At the r2SCAN meta-GGA level, W2Nb2C3 [C2/m, no. 12] shows a heat of formation of -0.37 eV per atom.
At the r2SCAN meta-GGA level, Au10CrTi [Pmma, no. 51] (SL with (m, n) = (2, 2)) shows a heat of formation of -0.12 eV per atom.
According to PET-OMat-S+D3(BJ) (machine-learned potential), AgCuP2N4 [I-4, no. 82] (SL with (m, n) = (1, 1)) has a heat of formation of -0.20 eV per atom.
At the r2SCAN meta-GGA level, Ir2LaAsSi [I4mm, no. 107] shows a heat of formation of -0.98 eV per atom.
At the SevenNet-0 (machine-learned potential) level, Pt3Ru2 [R-3m, no. 166] shows a heat of formation of 0.05 eV per atom.
According to DFT (PBEsol), FeCoGaGe [P4/mmm] (2 + 2 superlattice) has a heat of formation of -0.19 eV per atom.
According to r2SCAN+D3(BJ), ordered Ta0.5Nb0.5S2 [R3m, no. 160] (SL with (m, n) = (2, 2)) has a heat of formation of -1.28 eV per atom.
According to HSE06 hybrid DFT, BiCs2SbS4 [R3m, no. 160] (SL with (m, n) = (2, 2)) has a heat of formation of -0.71 eV per atom.
At the r2SCAN+D3(BJ)-ATM level, Y5C [R-3m] (remark: doubtful: it includes the strain energy of another functional's geometry) shows a heat of formation of -0.20 eV per atom.
According to PET-OMat-S (machine-learned potential), NiNbGe [Pnma, no. 62] has a heat of formation of -0.50 eV per atom.
At the SevenNet-0 (machine-learned potential) level, CuPdTe2Se2 [P2/m, no. 10] (SL with (m, n) = (3, 3)) shows a heat of formation of -0.19 eV per atom.
At the HSE06 hybrid DFT level, Ta2W [P4/mmm] shows a heat of formation of -0.07 eV per atom.
According to r2SCAN meta-GGA, A15 SnV3 has a heat of formation of -0.11 eV per atom. In the lab, SnV3 (Pm-3n) shows a formation enthalpy of -66.9 kJ/mol (cubic, 298 K).
At the PET-OMAD-S (machine-learned potential) level, ordered AlSb0.5As0.5 [P-3m1, no. 164] (SL with (m, n) = (2, 2)) shows a heat of formation of -0.11 eV per atom.
At the TM level, PdNbTa [P4/nbm, no. 125] (SL with (m, n) = (2, 2)) (remark: doubtful: it includes the strain energy of another functional's geometry) shows a heat of formation of -0.07 eV per atom.
At the HSE06 hybrid DFT level, Cd4AuRh [P4/mmm, no. 123] shows a heat of formation of -0.12 eV per atom.
According to DFT (PBEsol), Sc2SeSF2 [Pmm2, no. 25] (SL with (m, n) = (3, 3)) has a heat of formation of -2.71 eV per atom.
According to DFT (PBEsol), MnLi2Br4 [Cmmm, no. 65] has a heat of formation of -1.33 eV per atom.
At the PET-OMat-S (machine-learned potential) level, NbCoNi4 [F-43m] shows a heat of formation of -0.12 eV per atom.
At the PET-OMAD-S (machine-learned potential) level, WPd2Cd [R-3m] shows a heat of formation of -0.05 eV per atom.
At the PET-OMAD-S (machine-learned potential) level, AgCuRh2Zr8 [Pmmm, no. 47] (SL with (m, n) = (1, 1)) shows a heat of formation of -0.33 eV per atom.
According to HSE06 hybrid DFT, Pd2CaSiP [I4mm, no. 107] (remark: doubtful: it includes the strain energy of another functional's geometry) has a heat of formation of -0.95 eV per atom.
According to DFT (PBEsol), L12 Co3Ta has a heat of formation of -0.27 eV per atom.
At the MS-PBEl level, Ir5Cu5In2 [P2/m, no. 10] (SL with (m, n) = (1, 1)) (remark: doubtful: it includes the strain energy of another functional's geometry) shows a heat of formation of 0.38 eV per atom.
At the RPA@PBEsol level, Rh2VMn [P4/mmm, no. 123] (SL with (m, n) = (1, 1)) (remark: not the ground state; doubtful: it includes the strain energy of another functional's geometry) shows a heat of formation of -0.28 eV per atom.
According to r2SCAN+rVV10, MnSeS [P3m1, no. 156] (SL with (m, n) = (1, 1)) has a heat of formation of -0.77 eV per atom.
According to DFT (PBEsol), ordered Mo0.5W0.5V4 [P4/n, no. 85] (SL with (m, n) = (2, 2)) has a heat of formation of -0.04 eV per atom.
According to vdW-DF-cx, PtGaNb3Ta3 [R3, no. 146] (SL with (m, n) = (1, 1)) (remark: doubtful: it includes the strain energy of another functional's geometry) has a heat of formation of -0.28 eV per atom.
According to PET-MAD-S 1.6 (machine-learned potential), BeMgCa2Sb2H2 [P3m1, no. 156] (SL with (m, n) = (3, 3)) has a heat of formation of -0.64 eV per atom.
At the DFT (PBEsol) level, Ir5Ta [C2/m, no. 12] shows a heat of formation of -0.35 eV per atom.
According to rev-vdW-DF2, ordered Zr0.5Ti0.5SeHBr [R3m, no. 160] (SL with (m, n) = (2, 2)) has a heat of formation of -1.13 eV per atom.
According to MS-PBEl, AlGaSnBi2 [P4/mmm] (2 + 2 superlattice) (remark: doubtful: it includes the strain energy of another functional's geometry) has a heat of formation of 0.14 eV per atom.